First-principles data

PBEsol on HSE06 geometries gives the (F<sub>O</sub>–V<sub>Ga</sub>) defect complex in beta-Ga<sub>2</sub>O<sub>3</sub> (space group C2/m, monoclinic) (charge -1, spin 1/2, on the Ga site with 4 O at a mean 1.84 Å and the O site with 3 Ga at a mean 1.91 Å, about Cs symmetry, nucleus: F with 2 Ga at 1.95 to 1.96 Å, part of the defect, 7.44 Å from the atom with the most spin) (remark: in a test radical the isotropic part was over 25% off the all-electron value) an a<sub>iso</sub>(¹⁹F) of 1.17 MHz and an anisotropic ¹⁹F hyperfine constant b (A∥ = a + 2b) of -0.31 MHz.
RPBE on rescaled PBEsol geometries predicts that cleavage through a sheet of Au on Co sites in the (0001) plane of Co (space group P63/mmc) (4.78 Au per nm² or 1 per 4 primitive cells of the plane, neutral cell, cut between atomic planes 1.98 Å apart) (remark: not checked against measurements) has an energy per unit cross-sectional area to cleave into two relaxed surfaces of 2.88 J/m².